DFT results

Measurements on AlF3 (R-3c) find a density of 3.07 g/cm³ (288 to 298 K).
Task: estimate the DFT (PBEsol) result for ReO3-type aluminium trifluoride.
Answer: density 2.981 g/cm³, mean distance to the nearest neighbour 1.802 Å, lattice constant a 3.603 Å and mean distance from the Al site to its 6 nearest neighbours 1.802 Å